First-principles data

Q: What does hybrid DFT (HSE06) give for a Ge-vacancy complex in diamond (C) (charge -1, spin 1/2, about C2h symmetry, nucleus: C with 4 C at 1.52 to 1.55 Å, 2.44 Å from the atom with the most spin, mean of 4 alike)?
A: The principal ¹³C hyperfine value (smallest in size) is 7.07 MHz, the principal ¹³C hyperfine value (middle in size) is 7.19 MHz, the principal ¹³C hyperfine value (largest in size) is 13.0 MHz and the core-polarization part of the isotropic ¹³C hyperfine coupling is -1.95 MHz.